Simulation summary

Within HSE06 hybrid DFT, nitrogen at an interstitial site (Nᵢ) in quartz (SiO₂) in No. 154 (net spin moment: 1 μB for charge -2, 0 μB for charge -3, metastable defect configuration for charge -2) (remark: one charge is never the lowest (negative U); an unsure charge correction; such energies were too low in their lab check) is found to have a vertical optical ionization energy, electron to the conduction band, initial charge state -3 of 4.06 eV and a vertical photoluminescence energy for hole capture at charge -3 of 3.77 eV.
Within r2SCAN meta-GGA, Hg on Zr's site in monoclinic ZrO2 in P21/c (net spin 1 μB at charge +1 and 0 μB at charge 0, in a metastable form at charge +1) (remark: the host also self-traps holes; such energies were too low in their lab check) is found to have a vertical absorption energy for exciting a valence band electron to the defect at charge +1 of 1.32 eV.
As on Si's site in beta-Si3N4 in P63/m (net spin 1 μB at charge -2 and 0 μB at charge -3) was studied in HSE06 hybrid DFT (remark: it has rearranged away from the named sites; one charge is never the lowest (negative U); such energies were too low in their lab check), where its vertical optical ionization energy, electron to the conduction band, initial charge state -3 equals 2.16 eV and its vertical photoluminescence energy for hole capture at charge -3 equals 3.60 eV.
Within r2SCAN meta-GGA, a substitutional gallium impurity at the hafnium site (Ga_Hf) in monoclinic ordered Hf₀.₅Zr₀.₅O₂ in No. 7 (overall spin moment 1 μB when the defect charge is -2, 0 μB when it is -3) (remark: one charge is never the lowest (negative U); the same atoms are lower as another defect; such energies were too low in their lab check) is found to have a vertical optical ionization energy, electron to the conduction band, initial charge state -3 of 1.58 eV.
Ag on Hf's site in monoclinic HfO2 in P21/c (net spin 1 μB at charge +2 and 0 μB at charge +1, in a metastable form at charge +1) was studied in DD-r2SCAN (remark: the host also self-traps holes; such values missed their lab check), where its vertical absorption energy for exciting a valence band electron to the defect at charge +2 equals 1.95 eV.
Within r2SCAN meta-GGA, a substitutional ruthenium impurity at the gallium site (Ru_Ga) in zincblende GaAs in No. 216 (overall spin moment 1 μB when the defect charge is 0, 2 μB when it is -1) (remark: the spin is unsure; such energies were too low in their lab check) is found to have a vertical optical ionization energy, electron to the conduction band, initial charge state -1 of 0.15 eV and a vertical photoluminescence energy for hole capture at charge -1 of 0.80 eV.
Within HISS, a missing oxygen atom (v_O) in α-Al₂O₃ in No. 167 (overall spin moment 1 μB when the defect charge is -1, 0 μB when it is -2) (remark: one charge is never the lowest (negative U); such values missed their lab check) is found to have a vertical optical ionization energy, electron to the conduction band, initial charge state -2 of 2.42 eV and a vertical photoluminescence energy for hole capture at charge -2 of 7.02 eV.
A substitutional fluorine impurity at the nitrogen site (F_N) in wurtzite GaN in No. 186 (overall spin moment 0 μB when the defect charge is +2, 1 μB when it is +1) was studied in HSE06 hybrid DFT (remark: one charge is never the lowest (negative U); such energies were too low in their lab check), where its vertical optical ionization energy, electron to the conduction band, initial charge state +1 equals 1.53 eV and its vertical photoluminescence energy for hole capture at charge +1 equals 1.68 eV.
Within HISS, interstitial Ca in diamond cubic Si in Fd-3m (net spin 1 μB at charge +1 and 2 μB at charge 0) (remark: the spin is unsure; depends on the cell's size; such values missed their lab check) is found to have a vertical optical ionization energy, electron to the conduction band, initial charge state 0 of 0.05 eV, a vertical photoluminescence energy for hole capture at charge 0 of 1.36 eV and a vertical absorption energy for exciting a valence band electron to the defect at charge +1 of 1.40 eV.
Li on Ga's site in beta-Ga2O3 in C2/m (on the Ga site with 4 O neighbours at a mean 1.84 Å, net spin 2 μB at charge 0 and 1 μB at charge -1) was studied in r2SCAN meta-GGA (remark: the host also self-traps holes; such energies were too low in their lab check), where its vertical absorption energy for exciting a valence band electron to the defect at charge 0 equals 1.44 eV.
A vacancy of Ge in diamond-cubic Ge in Fd-3m (net spin 1 μB at charge -3 and 0 μB at charge -4) was studied in HISS (remark: such values missed their lab check), where its vertical optical ionization energy, electron to the conduction band, initial charge state -4 equals 0.21 eV, its vertical photoluminescence energy for hole capture at charge -4 equals 0.85 eV and its vertical absorption energy for exciting a valence band electron to the defect at charge -3 equals 1.06 eV.
Within r2SCAN meta-GGA, carbon at an interstitial site (Cᵢ) in wurtzite AlN (net spin moment: 1 μB for charge -1, 0 μB for charge -2, metastable defect configuration for charge -2) (remark: such energies were too low in their lab check) is found to have a vertical optical ionization energy, electron to the conduction band, initial charge state -2 of 1.77 eV and a vertical photoluminescence energy for hole capture at charge -2 of 3.14 eV.